Fe2TaTi3 (P4/mmm) / r²SCAN / shortest Ti–Fe bond length: 2.54 Å / shortest Ti–Ta bond length: 2.90 Å